* CuInSn (P2₁/m, #11): r2SCAN+SOC ΔEf 0.0 eV atom⁻¹
* ScAsSe (I4/mmm): r2SCAN meta-GGA ΔEf -1.4 eV atom⁻¹
* Zn5S4Se (R3m): r2SCAN meta-GGA ΔEf -1.0 eV atom⁻¹
* GeMn₂Se₄ (I4̄2m, #121): DFT (PBEsol) ΔEf -0.3 eV atom⁻¹
* MgRuY₂ (P4/mmm, #123): DFT (PBEsol) ΔEf -0.2 eV atom⁻¹
* As₃B₄In₂Sb₃ (P3m1, #156): mBEEF ΔEf 0.2 eV atom⁻¹
* As₂Bi₄S₃Se (Cm, #8): r2SCAN meta-GGA ΔEf -0.3 eV atom⁻¹
* LuN₂V (P6₃/mmc, #194): DFT (PBEsol) ΔEf -1.5 eV atom⁻¹